{"formula": "TiPd2Al", "sg": "P63/mmc", "xc": "PET-OMAD-S (machine-learned potential)", "formation energy per atom [eV atom⁻¹]": -0.71}
{"formula": "trigonal AlNi₂Si₂", "sg": "#164", "xc": "SevenNet-l3i5 (machine-learned potential)", "formation energy per atom [eV atom⁻¹]": -0.48}
{"formula": "FeCoNi2", "sg": "Pmm2", "xc": "PBEsol", "cell parameter a [Å]": 3.478, "unit cell dimension b [Å]": 3.491, "unit-cell parameter c [Å]": 6.959, "mass per unit volume [g/cm^3]": 9.124, "avg. NN distance r_NN [Å]": 2.450, "average distance from Ni to its 12 nearest neighbors [Å]": 2.464}
{"formula": "monoclinic LaBrClI", "sg": "#6", "case": "(1,1) superlattice", "xc": "r²SCAN", "formation energy per atom [eV atom⁻¹]": -2.39}
{"formula": "tetragonal ZnRuY₂C", "sg": "#123", "xc": "MACE-MPA-0 (machine-learned potential)", "formation energy per atom [eV atom⁻¹]": -0.42}
{"formula": "orthorhombic CoMn", "sg": "#63", "xc": "revTPSS", "DOS within ~0.4 eV of E_F [states/eV per atom]": 1.209}
{"formula": "tetragonal Ga₂AuCuLa", "sg": "#119", "xc": "WC", "DOS within ~0.4 eV of E_F [states/eV per atom]": 0.591}
{"formula": "cubic Ir₂LiSi", "sg": "#225", "xc": "r²SCAN", "ν_H": 0.265, "longitudinal acoustic velocity (polycrystalline average) [km s⁻¹]": 5.517, "polycrystalline shear wave velocity [km s⁻¹]": 3.118, "Debye temperature from elastic wave velocities [K]": 450.9}
{"formula": "trigonal LuY", "sg": "#164", "case": "(2,2) superlattice", "xc": "HSE06", "DOS within ~0.4 eV of E_F [states/eV per atom]": 1.384, "shear modulus (VRH average) [GPa]": 25.36, "VRH Young's modulus [GPa]": 63.27, "ν_H": 0.248, "longitudinal acoustic velocity (polycrystalline average) [km s⁻¹]": 3.327, "polycrystalline shear wave velocity [km s⁻¹]": 1.927}
{"formula": "monoclinic AlLaSe₂", "sg": "#6", "xc": "PET-OMAD-S (machine-learned potential)", "formation energy per atom [eV atom⁻¹]": -1.35}
{"formula": "PbAt₂", "case": "two-dimensional (2D) nanosheet, bilayer, 180° twist, At on top of Pb", "xc": "rVV10", "E_vac − E_VBM [eV]": 5.87}
{"formula": "monoclinic ordered PtGeTe₀.₅Se₀.₅", "sg": "#4", "case": "(2,2) superlattice", "xc": "PET-MAD-S 1.6 (machine-learned potential)", "average volume per atom [Å3/atom]": 19.8}
{"formula": "tetragonal ordered NaSr₀.₅Ca₀.₅Sb", "sg": "#115", "case": "(1,1) superlattice", "xc": "PBEsol", "shear modulus (VRH average) [GPa]": 15.30, "VRH Young's modulus [GPa]": 38.80, "ν_H": 0.268, "longitudinal acoustic velocity (polycrystalline average) [km s⁻¹]": 3.783, "polycrystalline shear wave velocity [km s⁻¹]": 2.129, "Debye temperature from elastic wave velocities [K]": 217.2}
{"formula": "tetragonal AlSb", "sg": "#136", "xc": "PBEsol+D3(BJ)", "formation energy per atom [eV atom⁻¹]": 0.07, "lab value": "AlSb (F-43m): formation enthalpy -50.2 kJ/mol, or -0.26 eV/atom"}
{"formula": "Co₂AsTe₂", "case": "two-dimensional (2D) nanosheet", "xc": "HSE06+D3(BJ)", "remark": "doubtful: it includes the strain energy of another functional's geometry", "formation energy per atom [eV atom⁻¹]": -0.11}
{"formula": "hexagonal BaKSb", "sg": "#194", "xc": "vdW-DF-C09", "bulk elastic modulus [GPa]": 27}